1. polar Pca2₁ HfO2 containing Lu on 12.5% of cation sites together with compensating O-site vacancies on 3.12% of O sites, all stresses relaxed to zero, one SQS model Hf28Lu4O62, homogeneous (not domain-wall) switching with polar and spacer layers swapped: r2SCAN+rVV10 (remark: this method missed its lab check; real films switch at far lower fields) ideal coercive field from the steepest point of the switching energy profile, forward 9.3 MV/cm, ideal coercive field from the steepest point of the switching energy profile, backward 5.2 MV/cm
2. elemental silicon (Si), single vacancy complexed with a substitutional indium atom, lowest-energy configuration for each charge state: HSE06 hybrid DFT minimum principal component of the elastic dipole tensor, charge state +1, Fermi level at the valence band maximum (positive for expansion) -15.1 eV, median eigenvalue of Pij for q = +1 and EF = Ev (positive = lattice expansion) -3.1 eV, most positive principal value of the elastic dipole tensor for charge state +1, Fermi level pinned at the VBM (positive for an expansive defect) -3.1 eV
3. metal-to-metal interface of bcc Mo(110) with an interfacial H dose of 12.5 × 10¹⁴ at/cm², stack given from the bottom upwards, close-packed rows aligned: r2SCAN + Landauer transport (remark: this method missed its lab check on sharp joins of pure metals; an idealized interface) AR 0.348 fΩ m², mean electron reflection probability 28.7 %, G/A (Landauer) 0.8249 ×10¹⁵ S/m²
4. dissociation of adsorbed Cu(CH3CH(CH3)NC(CH3)NC(CH3)CH3) into Cu* and CH3CH(CH3)NC(CH3)NC(CH3)CH3* on Cu(111): rev-vdW-DF2 (remark: this method puts whole depositions too far uphill) reaction energy with each species adsorbed separately 0.89 eV
5. bare Pt(111), surface Pt atom (bonded to 9 Pt, and to Cl of the adsorbate; level with the adsorbate-free surface's top heavy atom; one of 3 alike) beside the adsorbed product of the step MoO2Cl2 → MoO2Cl* + Cl*, coverage 0.94 per nm²: RPBE ΔSCF on r2SCAN+rVV10 geometries (remark: its lab check passed, but had no case like this; the program warned about the relaxation's electronic state; the product may have lower forms) BE(Pt 4f7/2) relative to the Fermi edge with single-line experimental calibration 70.93 eV, binding energy offset of the platinum 4f7/2 photoemission peak from the substrate's own peak -0.13 eV
6. indium gallium zinc oxide (InGaZnO4) (space group P2/m, No. 10), silver substitutional on gallium, Ga and Zn ordered in rows, charge +1, spin 1/2, about Cs symmetry, nucleus: O with 1 Ga at 1.86 Å, 1 Ag at 2.00 Å and 1 Zn at 2.02 Å, 3.48 Å from the atom with the most spin, mean of 2 alike: r2SCAN on HSE06 geometries atomic spin population (Voronoi partitioning) 0.058 electrons
7. 3C-carborundum (space group F-43m, No. 216), gadolinium substitutional on carbon, charge state +3, off-center Gd, free-carrier scattering neglected, defect concentration 1×10²⁰ cm⁻³: PBEsol (partly with r2SCAN force constants) + T-matrix and Boltzmann transport (remark: the same calculation in r2SCAN missed its lab check on dopants that give free carriers; the defect's scattering is probably a little low; may not be converged in the phonon mesh; from a small supercell, whose images affect the defect strongly) phonon thermal conductivity at 300 K with defect-induced force-constant changes but no mass difference 175 W/m-K
8. (101) surface of α-cristobalite SiO2 with a single-silanol density of 4.9 nm⁻², N atom (in C4H15HfN2O3Si; bonded to 2 C, Si and Hf) of the adsorbed product of the step Hf-O-H* + SiH(NMe2)3 → Hf-O-SiH(NMe2)2* + HNMe2 (earlier: HfCl4 binds at O-H and loses Cl as HCl, then H2O replaces the grafted group's Cl with OH, releasing HCl (three times)), surface coverage 0.61 nm⁻²: r2SCAN ΔSCF on r2SCAN+rVV10 geometries (remark: not checked against measurements; the product may have lower forms) shift in nitrogen 1s binding energy from that of nitrogen bonded to 2 C and Si in tris(dimethylamino)silane vapour 1.09 eV, N 1s core-level shift in the initial-state approximation, referenced to N bonded to 2 C and Si in gaseous HSi(NMe2)3 1.84 eV, final-state (screening) part of the N 1s shift (relative to N bonded to 2 C and Si in gaseous SiH(NMe2)3) -0.75 eV
9. polar orthorhombic (Pca21) HfO2 with Zr on 25% of the cation sites, stress-free, one quasi-random Hf24Zr8O64 cell, uniform polarization reversal through the tetragonal structure: r2SCAN+rVV10 mean anion displacement relative to the cations 0.573 angstrom, average effective charge carried by an anion during switching -1.95 e
10. wz-Ga0.75Sc0.25N with a cation-site In concentration of 4.17%, zero pressure, single Ga34Sc12In2N48 SQS realization, uniform (no nucleation or domain walls) switching through the layered hexagonal structure: HSE06 on r2SCAN+rVV10 geometries calculated band gap Eg (at the transition state) 2.70 eV
11. monoclinic hafnium dioxide, phosphorus substitutional on oxygen, O site with Hf coordination number 3 and average bond distance 2.08 Å, supercell moment 1 μB for charge +6, 0 μB for charge +5, metastable atomic arrangement for charge +5: HSE06 hybrid DFT (remark: it has rearranged away from the named sites; one charge is never the lowest (negative U); an unsure charge correction) mass-weighted atomic displacement between the relaxed +6 and +5 charge states 6.19 amu^½ Å, largest atomic displacement between the +6 and +5 charge states 0.65 angstrom
12. the reaction BHOC(CH3)(CHC(CH3)(O))* → acac* + BH* on Ir(111), acac: acetylacetonate: rev-vdW-DF2 (remark: not checked against measurements) reaction energy with each species adsorbed separately 0.06 eV
13. the gas-phase reaction V(NEtMe)4 → VH(NEtMe)3 + MeN=CHMe: r2SCAN-D4//PBE0-D3(BJ) (remark: not checked against measurements) enthalpy of activation at 298 K (one step) 192.3 kJ mol⁻¹
14. aluminium nitride (AlN), magnesium substitutional on aluminum, charge 0, spin 1/2, about C3v symmetry, nucleus: N with 3 Al at 1.84 to 1.88 Å and 1 Mg at 1.99 Å, 3.33 Å from the atom with the most spin, mean of 3 alike: PBEsol on HSE06 geometries (remark: the sign means little, as η is near 1) quadrupolar coupling constant CQ for nitrogen-14 -0.56 MHz
15. gaseous Sb(SH)3⁻, doublet, anion of: tris(sulfanyl)antimony: ωB97X-D3(BJ) ZPE 0.727 eV, smallest harmonic wavenumber 38 cm⁻¹, highest normal-mode frequency (harmonic) 2752 cm⁻¹
16. gaseous Mo(CO)4(CNMe), name: tetracarbonyl(methyl isocyanide)molybdenum: ωB97X-D3(BJ) ZPE 2.214 eV
17. free-standing ZrO2 slab (parent phase: polar orthorhombic Pca21, orientation: (011), cation layers: 8), c as the polar axis, biaxial strain of +3%, OH⁻/H⁺ adsorbed on the positive/negative polar surfaces, 1 each per 40 Å²: PBEsol on r2SCAN+rVV10 geometries (remark: not checked against measurements; includes the effect of the field from its faces' net charge) excess energy per surface area (mean of both faces, relative to the equally strained crystal and free H2O at 0 K) 1.075 J/m², energy relative to the bulk monoclinic (P21/c) phase without strain and free H2O at 0 K 458.4 meV per cation
18. amorphous In-Ga-Zn oxide (In:Ga:Zn = 2:1:2), O atom (bonded to 3 Zn at 1.90 to 1.94 Å), defect-free, quenched sample 3: HSE06 on r2SCAN geometries (remark: such values missed their lab check; a learned potential made the glass) NQCC C_Q for ¹⁷O 3.10 MHz
19. HfZrO4 (space group Pc), interstitial N, polar orthorhombic phase, Hf and Zr in alternate (001) planes, charge -1, at a 3-fold site of O, C1 symmetry: HSE06 at r2SCAN's lattice length of the defect's N-O bond 1.449 angstrom
20. reaction Ru(dmpd)2(g) + 28 N2O(g) → Ru(s) + 14 CO2(g) + 11 H2(g) + 28 N2(g), dmpd: 2,4-dimethylpentadienyl: CCSD(T) with measured sublimation enthalpies reaction enthalpy at 298 K -83.25 eV
21. RuTi (space group Pm-3m), interstitial H, under 1 bar of H2, if no compound forms: r2SCAN meta-GGA (remark: not checked against measurements) log10 of the equilibrium concentration of dissolved H in atoms per host atom at 100 °C -10.0, log10 of the equilibrium concentration of dissolved H in atoms per host atom at 400 °C -6.8, log10 of the equilibrium concentration of dissolved H in atoms per host atom at 800 °C -5.2
22. clean (010) face of orthorhombic NiSi (Pnma, shortest axis b), O atom (bonded to 2 Si of the surface) of reacted N2O (split into N2 (on Ni) and O (on Si)), surface coverage 0.89 nm⁻²: RPBE ΔSCF on r2SCAN+rVV10 geometries (remark: its lab check passed, but had no case like this; the thin slab distorts; the surface is metastable, as it has a lower form; other products may be lower) BE(O 1s) relative to the Fermi edge with single-line experimental calibration 530.42 eV
23. Ta-site Li in amorphous Ta2N, avg. over sites: RPBE on r2SCAN geometries (remark: not checked against measurements; a learned potential made the glass) substitution energy relative to bulk Li and bulk Ta 0.32 eV
24. MgCl2(10-14) slab, top Mg atom (originally bonded to 5 Cl) carrying 2 I (the surface has 2 Cl fewer), surface unit cell of 1.56 nm²: r2SCAN+rVV10 Bader charge q of the magnesium atom 1.71 e, total ligand charge from Bader analysis -1.59 e, outward displacement of the Mg atom 0.13 angstrom, shortest magnesium–surface bond length 2.40 angstrom, Nb(Mg–surface), remaining 3
25. an adlayer of atomic F on Ni(111), 0.85 nm² cell: rev-vdW-DF2 (remark: not checked against measurements) adsorbate formation energy averaged over the layer, 1.2 nm⁻², with the chemical potential set by F2(g) -2.94 eV, adsorbate formation energy averaged over the layer, 4.7 nm⁻², with the chemical potential set by F2(g) -2.92 eV, adsorbate formation energy averaged over the layer, 7.1 nm⁻², with the chemical potential set by F2(g) -2.85 eV, adsorbate formation energy averaged over the layer, 9.4 nm⁻², with the chemical potential set by F2(g) -2.78 eV, adsorbate formation energy averaged over the layer, 11.8 nm⁻², with the chemical potential set by F2(g) -2.67 eV, adsorbate formation energy averaged over the layer, 14.2 nm⁻², with the chemical potential set by F2(g) -2.55 eV
26. amorphous In-Ga-Zn oxide (In:Ga:Zn = 1:3:2), H atom (neighbours Zn at 1.79 Å (which has 4 O), Ga at 1.95 Å (5 O); nearest O at 2.37 and 2.49 Å) at interstitial H (charge 0; as H on metal; nearest metals Zn at 1.8 Å, Ga at 1.9 Å, Ga at 2.8 Å, Ga at 2.8 Å and Zn at 3.1 Å): r2SCAN meta-GGA (remark: a learned potential made the glass; this form is never the stable one in HSE06) l = 0 component of the spin population in the atom's PAW augmentation sphere 0.194 electrons
27. TiN(111) ending in a complete oxygen layer at the would-be nitrogen sites, with every third O atom bonded to H, HfCl4 adsorbed, 0.93 nm² surface unit cell, gas-phase pressure of 10 Pa: transition-state theory on r2SCAN+rVV10 (remark: not checked against measurements; includes a surface proton's move) log10(equilibrium coverage) of the molecularly adsorbed species at 250 °C, as a fraction of sites and with reactions neglected -1.3
28. Ga2O3 with an amorphous structure, Ga atom (bonded to 4 O; 3.28 Å from the defect) at interstitial H (charge +1; as a hydroxyl; nearest metals Ga at 2.4 Å, Ga at 2.5 Å, Ga at 2.7 Å, Ga at 3.1 Å and Ga at 3.3 Å): r2SCAN meta-GGA (remark: not checked against measurements; a learned potential made the glass; includes a lasting rearrangement of the glass; without the cell's charged background, about 0.2 eV higher per unit of positive charge; with the core hole its sign may differ) initial-state chemical shift of the Ga 1s binding energy from its mean in the defect-free film 0.09 eV, initial-state Ga 1s core-level binding energy shift relative to the same atom in the defect-free structure -0.01 eV
29. second transition structure in the reaction where H2SO4 cleaves the Si–N bond of Si(NH2)2F–NHSiH3 (a molecular model of silicon nitride) in water, 3 further explicit waters, etchant at 1 mol/L, its parts already together, associative path; at this point: H transfer: ωB97M-V/SMD//B3LYP-D4 Wiberg bond order between the central Si and the leaving N 0.84, IAO charge on the central Si atom 1.84 e, IAO atomic charge on the departing N atom -1.17 e
30. single strontium adatom on suspended monolayer NbS2 (1H polytype) without defects, adsorption geometry, 48-atom sheet under periodic boundary conditions: rev-vdW-DF2 work function of the atom-bearing side 4.40 eV
31. gas-phase reaction HF + cyclo[OSiH2OSiH2OSiH2OSiH2] → HOSiH2OSiH2OSiH2OSiH2F, second reactant: a molecular model of a siloxane ring of four Si; surface modeled: silica: transition-state theory with Eckart tunneling on PW6B95-D3(BJ)//ωB97X-D3(BJ) (remark: not checked against measurements) log₁₀[k∞(100 °C)/(cm³ molec⁻¹ s⁻¹)] -22.7, log₁₀[k∞(200 °C)/(cm³ molec⁻¹ s⁻¹)] -20.7, log₁₀[k∞(300 °C)/(cm³ molec⁻¹ s⁻¹)] -19.3, log₁₀[k∞(400 °C)/(cm³ molec⁻¹ s⁻¹)] -18.3
32. the gas-phase oxidative addition Ru(CH2CHCHCH2)(CO)2 + SiH2Cl2 → RuH(CH2CHCHCH2)(SiHCl2)(CO)2: PBE0-D3(BJ)//ωB97X-D3(BJ) (remark: the same calculation in ωB97M-V missed its lab check on transition metals' reaction enthalpies; a species has a lower, rearranged form; the path may end in a higher isomer of the product) ΔH_rxn at 298 K -122.4 kJ mol⁻¹